Calculated properties

Q: What does transition-state theory on PBE0-D3(BJ) give for the gas-phase reaction SiH3(OMe) → SiH2 + MeOH (remark: not checked against measurements; the saddle lies below the separated products)?
A: The log10[k∞(200 °C)/s⁻¹] is -20.3, the log10[k∞(300 °C)/s⁻¹] is -14.4 and the log10[k∞(400 °C)/s⁻¹] is -10.2.

Q: What does r2SCAN+rVV10 give for the reaction SiH3(g) + H* → SiH4(g) (abstraction by a radical) at a surface Si atom on H-covered Si(110) (1.25 nm² cell) (remark: not checked against measurements; the surface has already gained unpaired spins)?
A: The adsorption energy prior to reaction, negative for binding is -0.28 eV.

Task: estimate the r2SCAN with HSE06 band edges result for a Ge_Y center in C-type O3Y2 (substitutional site 8a, coordination number 6 with O ligands, mean bond length at the site 2.28 Å) (remark: this method missed its lab check).
Answer: most positive thermodynamically stable charge state 1 e and lower end of the stable charge-state range -1 e

Q: What does PBE0-D3(BJ)//ωB97X-D3(BJ) give for the gas-phase dissociative electron attachment e⁻ + InMe(OSiH3) → In(OSiH3)⁻ + CH3 (remark: not checked against measurements)?
A: The thermodynamic threshold (T = 0 K) is 0.16 eV.

Q: What does r²SCAN give for Sn impurity at the Σ9 (114)[1-10] symmetric tilt grain boundary in body-centered cubic Mo (area per solute atom of 0.84 nm²) (remark: only its sign was checked against measurements)?
A: The Rice-Wang ΔW_sep per solute, no solute migration to a better surface site after cleavage (< 0 embrittling) is -1.28 eV and the change in ideal work of separation per area, solute remaining where cleavage leaves it is -0.24 J/m2.

Q: What does ωB97X-D3(BJ) give for gaseous Si(iBu)Cl3 (name: trichloro(isobutyl)silane)?
A: The Si–C distance (center to ligand) is 1.848 Å, the Si–Cl distance (center to ligand) is 2.038 Å, the smallest C–Si–Cl valence angle is 110 degrees, the θ_max(C–Si–Cl) is 113 degrees, the θ_min(Cl–Si–Cl) is 107 degrees and the largest Cl–Si–Cl bond angle is 108 degrees.

Task: estimate the r2SCAN+rVV10 + SOC result for Bi_N in free-standing monolayer h-BN (remark: such values missed their lab check).
Answer: ε(+1/0) − Ev 0.10 eV, absolute (+1/0) transition level (vacuum level = 0) -5.94 eV, ε(0/−1) − Ev 4.78 eV and absolute (0/-1) transition level (vacuum level = 0) -1.26 eV

Task: estimate the r2SCAN+rVV10 result for an N atom (bonded to 2 C and Ti) of intact adsorbed Ti(NMe2)4 on clean Ru(0001) (0.99 nm⁻² coverage).
Answer: shortest N–C bond length 1.44 Å, maximum N–C bond length 1.45 Å, N–Ti bond length 1.98 Å and vertical offset Δz from the highest non-H atom of the pre-adsorption surface 4.4 Å

Task: estimate the ωB97M-V//ωB97X-D3(BJ) result for gas-phase bond cleavage in TeO2Cl⁻ yielding TeOCl + O⁻ (remark: not checked against measurements).
Answer: ΔE of dissociation at 0 K 5.27 eV

Q: What does HSE give for an adatom of S on free-standing monolayer SnS (puckered) (remark: such values missed their lab check)?
A: The ε(0/−2) − Ev is 1.81 eV, the Ec − ε(0/−2) is 0.42 eV and the absolute (0/-2) transition level (vacuum level = 0) is -3.40 eV.

Q: What does ωB97M-V//ωB97X-D3(BJ) give for the gas-phase dissociative ionization e⁻ + EtNH2 → CH3CHNH2 + H⁺ + 2 e⁻ (parent molecule: ethylamine)?
A: The thermodynamic threshold (T = 0 K) is 17.29 eV.

Task: estimate the LAK on r2SCAN geometries result for an O atom (neighbours In at 2.04 Å (which has 4 O), Zn at 2.05 Å (5 O), Zn at 2.06 Å (4 O), In at 2.20 Å (4 O); 2.32 Å from the defect) at an O vacancy holding one H (charge +1; as H on metal; the missing O was bonded to 4 In; nearest metals In at 1.9 Å, In at 2.2 Å, In at 2.5 Å, Zn at 2.9 Å and In at 2.9 Å) in amorphous In-Zn-O with In:Zn = 1:2 (remark: such values missed their lab check; a learned potential made the glass).
Answer: NQCC C_Q for ¹⁷O 3.97 MHz and asymmetry parameter of the nuclear quadrupole interaction 0.23

Q: What does B2GP-PLYP-D3(BJ)//ωB97X-D3(BJ) give for the gas-phase dissociation Rh(allyl)(CO) → Rh(CO) + allyl (remark: not checked against measurements)?
A: The dissociation energy at 0 K is 3.07 eV.

Task: estimate the RPBE ΔSCF on r2SCAN+rVV10 geometries result for a surface Ti atom (bonded to H and 8 Si; level with the adsorbate-free surface's top heavy atom) beside reacted SiHMe3 (split into C3H9Si (on Si and Ti) and H (on Si and Ti)) on pristine (001) facet of C54-type TiSi2 (0.64 nm⁻² coverage) (remark: its lab check passed, but had no case like this; the thin slab distorts; the surface is metastable, as it has a lower form; other products may be lower).
Answer: Ti 2p3/2 binding energy shift relative to the substrate peak 0.45 eV

Task: estimate the transition-state theory on ωB97M-V//PBE0-D3(BJ) with Lindemann falloff result for the gas-phase reaction AlH2(MeCp) → AlH + cyclo[C(CH3)CHCH2CHCH] (remark: this method missed its lab check on main-group rates; a bond opens before this saddle, over an unknown barrier).
Answer: upper-limit log10 k (k in s⁻¹) at 300 °C with 100 Pa of N2 as bath gas -6.9

Q: What does PBE0-D3(BJ)//ωB97X-D3(BJ) give for the gas-phase DEA pathway of Co(SiH3)(CO) with Co(CO)⁻ as the ionic fragment and SiH3 as the neutral fragment (remark: not checked against measurements)?
A: The thermodynamic threshold (T = 0 K) is 1.93 eV.

Task: estimate the HSE result for the (N_O + Al_Ga) complex in GaInO4Zn (P2/m) (Ga and Zn ordered in rows, charge +2, spin 1/2, on the O site with 2 Ga and 2 Zn at a mean 1.99 Å, about Cs symmetry, nucleus: N with 1 O at 1.37 Å, 1 Al at 1.85 Å and 2 Zn at 2.11 to 2.12 Å, part of the defect and with the most spin).
Answer: site-projected net spin of p character (PAW sphere) 0.353 electrons

Q: What does r2SCAN + defect scattering theory give for a W_Si center in Ni2Si (Pnma) (remark: not checked against measurements)?
A: The orientationally averaged specific residual resistivity (dilute limit) is 36.7 μΩ cm per at.%, the specific residual resistivity along the a axis (dilute limit) is 36.0 μΩ cm per at.%, the Δρ0,b/c in the dilute limit is 34.3 μΩ cm per at.% and the c-axis residual resistivity per atomic percent in the dilute limit is 39.9 μΩ cm per at.%.

Q: What does r2SCAN ΔSCF on r2SCAN+rVV10 geometries give for a C atom (bonded to 3 H and C) of intact adsorbed EtSH on bare Co(0001) (coverage 1.19 per nm²) (remark: its lab check passed, but had no case like this; at best metastable, as a reacted form is lower; the hole is probably overscreened in this small cell)?
A: The C 1s core-level binding energy relative to EF (calibrated against one experimental peak) is 285.37 eV.

Task: estimate the r2SCAN+rVV10 result for the reaction O-[C4H12NSi]* + Ru(EtCp)2 → O-Ru(EtCp)* + [C4H12NSi]EtCp (Ru(EtCp)2 = bis(ethylcyclopentadienyl)ruthenium) at a full inhibitor layer of bis(dimethylamino)dimethylsilane (bound by SiMe2(NMe2)2 + H* → SiC4H12N* + C2H7N; 2.1 per nm²), less one molecule per cell, on amorphous SiO2 with 4.1 OH/nm² (slab cell with a surface area of 1.45 nm²) (remark: an unconfirmed saddle; one patch of a glass that a learned potential made; the reference layer relaxed to a lower form; the slab has a lower form).
Answer: partial charge of the reacting O atom at the transition state from Bader analysis -1.63 e, partial charge of the reacting Si atom at the transition state from Bader analysis 2.99 e, partial charge of the reacting Ru atom at the transition state from Bader analysis 0.76 e and partial charge of the reacting C atom at the transition state from Bader analysis -0.46 e

Q: What does PBEsol on r2SCAN geometries give for interstitially incorporated La in amorphous Ru50Ta50 (starting positions at the largest voids, after relaxation, mean over sites) (remark: not checked against measurements; a learned potential made the glass)?
A: The solution energy referenced to bulk La is 1.62 eV.

Task: estimate the DD-RSH-CAM result for a W_Al center in Al3N4Y (Cm) (ordered-alloy cell, site 2a, N coordination number 4, mean interatomic distance to these N atoms 1.96 Å).
Answer: luminescence band width at 300 K for capture of a hole by the defect with charge +2 0.63 eV

Q: What does B2GP-PLYP-D3(BJ)//ωB97X-D3(BJ) give for the gas-phase dissociative electron attachment e⁻ + PtOCl → PtO⁻ + Cl (remark: not checked against measurements; a ground state's spin is unsure)?
A: The thermodynamic threshold (T = 0 K) is 1.01 eV.

Task: estimate the rev-vdW-DF2 result for splitting of chemisorbed CH3CHCH into adsorbed CH3CCH and a hydrogen adatom on Si-terminated Mo3Si(110) (remark: not checked against measurements).
Answer: surface reaction energy ΔE, each adsorbate in its own cell 0.28 eV